First-principles data

We ran r2SCAN+U on MgMn4Ta4Nb4O24 in P2, No. 3 and found that its m_e* at 4° from [10−1] is 11 mₑ, its m_e* at 23° from the (100) plane normal is 19 mₑ and its electron effective mass along [010] is 33 mₑ.
When CmTlPo2 in R-3m, No. 166 is calculated with r2SCAN+rVV10, the conduction-band effective mass parallel to the ab plane is 0.47 mₑ and the electron mass parallel to the c-axis is 2.9 mₑ.
We ran r2SCAN+U on KFePdO4 in P2/m, No. 10 and found that its electron effective mass along [100] is 1.5 mₑ, its electron effective mass along [010] is 1.6 mₑ and its electron effective mass perpendicular to the ab plane is 20 mₑ.
When Rb2U3TcO12 in R-3m, No. 166 is calculated with r2SCAN, the conduction-band effective mass parallel to the ab plane is 12 mₑ and the electron mass parallel to the c-axis is 47 mₑ.
When Sb2TeSe2 in R3m is calculated with r2SCAN+rVV10, the conduction-band effective mass parallel to the ab plane is 0.34 mₑ and the electron mass parallel to the c-axis is 0.50 mₑ.
When chalcopyrite MgSnAs2 is calculated with r2SCAN+rVV10, the conduction-band effective mass parallel to the ab plane is 0.10 mₑ and the electron mass parallel to the c-axis is 0.10 mₑ.
When RbInAl2Cl8 in R-3, No. 148 is calculated with r2SCAN+rVV10, the conduction-band effective mass parallel to the ab plane is 0.69 mₑ and the electron mass parallel to the c-axis is 0.96 mₑ.
We ran r2SCAN+U+rVV10 on NaIn2CrCl6 in P21/c, No. 14 and found that its electron effective mass along [010] is 1.9 mₑ, its electron effective mass along [100] is 2.2 mₑ and its electron effective mass perpendicular to the ab plane is 14 mₑ.
We ran r2SCAN+rVV10 on fülöppite Pb3Sb8S15 and found that its m_e* at 13° from [101] is 0.48 mₑ, its electron effective mass at 22° from the a axis is 1.0 mₑ and its electron effective mass along [010] is 1.2 mₑ.
When CoC2N4H2 in Pnnm is calculated with r2SCAN, the electron effective mass along [010] is 2.4 mₑ, the electron mass parallel to the c-axis is 2.8 mₑ and the electron effective mass along [100] is 3.2 mₑ.
When Li3IrO4 in C2/m, No. 12 is calculated with r2SCAN, the electron effective mass in a direction tilted 9 degrees from the perpendicular to the ab plane is 11 mₑ, the electron effective mass along [010] is 15 mₑ and the electron effective mass at 9° from the a axis is 24 mₑ.
We ran r2SCAN+U+rVV10 on Na3Tl3CrBr8 in C2/m and found that its electron effective mass along [010] is 2.1 mₑ, its electron mass parallel to the c-axis is 2.2 mₑ and its electron effective mass perpendicular to the bc plane is 44 mₑ.
We ran r2SCAN+rVV10 on C9H7NO4Zn in C2/c, No. 15 and found that its m_e* at 5° from [10−1] is 4.1 mₑ, its m_e* at 16° from [101] is 9.4 mₑ and its electron effective mass along [010] is 10 mₑ.
When C5H5NICl in P-1, No. 2 is calculated with r2SCAN+rVV10, the m_e* at 9° from [01−1] is 1.9 mₑ, the electron effective mass at 7° from the a axis is 6.2 mₑ and the m_e* at 3° from [011] is 28 mₑ.
When Ba5In4Te4Se7 in Imm2, No. 44 is calculated with r2SCAN+rVV10, the electron effective mass along [100] is 0.14 mₑ, the electron effective mass along [010] is 0.35 mₑ and the electron mass parallel to the c-axis is 0.38 mₑ.
When Li2S5O16 in C2/c, No. 15 is calculated with r2SCAN, the electron effective mass along [010] is 0.98 mₑ, the m_e* at 2° from the (100) plane normal is 1.0 mₑ and the electron effective mass m_e* at 2° from c is 1.2 mₑ.
We ran r2SCAN+rVV10 on K4Ru2OBr10 in I4/mmm, No. 139 and found that its conduction-band effective mass parallel to the ab plane is 16 mₑ and its electron mass parallel to the c-axis is 20 mₑ.
We ran r2SCAN+rVV10 on SbSF in Pnma, No. 62 and found that its electron effective mass along [010] is 0.26 mₑ, its electron mass parallel to the c-axis is 0.42 mₑ and its electron effective mass along [100] is 0.44 mₑ.
We ran r2SCAN on Al2O3 in C2/c, No. 15 and found that its electron effective mass in a direction tilted 25 degrees from the perpendicular to the ab plane is 0.44 mₑ, its m_e* at 2° from [10−1] is 0.45 mₑ and its electron effective mass along [010] is 0.47 mₑ.
We ran r2SCAN+rVV10 on RbErS2 in R-3m, No. 166 and found that its conduction-band effective mass parallel to the ab plane is 0.47 mₑ and its electron mass parallel to the c-axis is 0.65 mₑ.
When PdGaCrO6 in P42nm is calculated with r2SCAN, the conduction-band effective mass parallel to the ab plane is 0.62 mₑ and the electron mass parallel to the c-axis is 9.0 mₑ.
We ran r2SCAN+rVV10 on LiCaYBr6 in P-31c and found that its conduction-band effective mass parallel to the ab plane is 1.4 mₑ and its electron mass parallel to the c-axis is 2.8 mₑ.
When Rb4Ge(P2S6)2 in C2/c, No. 15 is calculated with r2SCAN+rVV10, the m_e* at 17° from [101] is 1.7 mₑ, the m_e* at 19° from [10−1] is 2.4 mₑ and the electron effective mass along [010] is 5.2 mₑ.
When Rb2Zn3PdF12 in R-3m is calculated with r2SCAN, the conduction-band effective mass parallel to the ab plane is 10 mₑ and the electron mass parallel to the c-axis is 4.5 mₑ.